{"formula": "Ba₃AlF₉", "sg": "No. 62", "case": "H interstitial, in the growth that favours it most", "xc": "r²SCAN with HSE06 band edges", "formation energy with the Fermi level at midgap [eV]": 1.16}
{"formula": "Zn₂SeS", "sg": "No. 115", "case": "N replacing S, in the growth that favours it most", "xc": "r²SCAN with HSE06 band edges", "formation energy with the Fermi level at midgap [eV]": 1.62}
{"formula": "X1-Lu₂SiO₅", "case": "N replacing O, site 4e at 0.29 0.06 0.3, in the growth that favours it most", "xc": "r²SCAN with HSE06 band edges", "formation energy with the Fermi level at midgap [eV]": 1.59}
{"formula": "CuHg₂BS₄", "sg": "No. 82", "case": "N replacing S, in the growth that favours it most", "xc": "r²SCAN with HSE06 band edges", "formation energy with the Fermi level at midgap [eV]": 3.76}